First-principles data

Within HSE06+D3, Na2LiTeF (space group P4/mmm) is found to have a computed smallest valence-to-conduction band separation at the same k-point of 3.79 eV, a density of 3.82 g/cm³ and a ΔE vs. competing phases of 75 meV atom⁻¹. Within HSE06, GaAlN2 (space group Pmm2) is found to have a computed smallest valence-to-conduction band separation at the same k-point of 3.90 eV, a density of 4.76 g/cm³ and a ΔE vs. competing phases of 21 meV atom⁻¹. Within HSE06, Cu3TeI (space group Pmm2) is found to have a computed smallest valence-to-conduction band separation at the same k-point of 1.27 eV. BiIn3O6 (space group R3) was studied in HSE06, where its computed smallest valence-to-conduction band separation at the same k-point equals 3.43 eV. CsRbCl2 (space group Fm-3m) was studied in HSE06, where its computed smallest valence-to-conduction band separation at the same k-point equals 6.60 eV. Te2SO7 (space group Pmn21) was studied in r2SCAN+rVV10, where its computed smallest valence-to-conduction band separation at the same k-point equals 4.10 eV. SrHBr (space group P4/nmm) was studied in HSE06, where its computed smallest valence-to-conduction band separation at the same k-point equals 4.86 eV. Cs2TlYBr6 (space group Fm-3m) was studied in HSE06, where its computed smallest valence-to-conduction band separation at the same k-point equals 4.40 eV. Within HSE06, RbAc2CuSe4 (space group Cmcm) is found to have a computed smallest valence-to-conduction band separation at the same k-point of 2.12 eV. Within r2SCAN, SrHgS2 (space group C2/m) is found to have a computed smallest valence-to-conduction band separation at the same k-point of 2.72 eV. Within r2SCAN, KNbWO6 (space group Pnma) is found to have a computed smallest valence-to-conduction band separation at the same k-point of 3.34 eV. Within HSE06, InGaO3 (space group R3c) is found to have a computed smallest valence-to-conduction band separation at the same k-point of 3.50 eV. In the lab, InGaO3 (β-Ga2O3 type, C2/m) shows a band gap of 3.3 eV (approximate). ZnIBr (space group I212121) was studied in HSE06, where its computed smallest valence-to-conduction band separation at the same k-point equals 4.23 eV. Within HSE06, In2TeSe2 (space group I41md) is found to have a computed smallest valence-to-conduction band separation at the same k-point of 2.20 eV. Within HSE06, calcium chlorite (space group P-1) is found to have a computed smallest valence-to-conduction band separation at the same k-point of 4.36 eV. WSeBr4 (space group Cc) was studied in HSE06, where its computed smallest valence-to-conduction band separation at the same k-point equals 1.87 eV.